Calculated properties

compound & case & functional & remark & ΔE$_{seg}$ from the slab center, negative if favorable [eV per Nd] \\
\hline
free-standing Hf$_{0.5}$Zr$_{0.5}$O$_{2}$ slab (parent phase: monoclinic P21/c, orientation: ($\bar{1}$11), cation layers: 6) & Hf and Zr in alternate planes, bare, doped with 2 Nd for Hf and 1 O vacancy per 44 Å² cell, dopants in the outermost cation layer & PBEsol on r2SCAN+rVV10 geometries & the same calculation in r2SCAN+rVV10 missed its lab check & -1.257 \\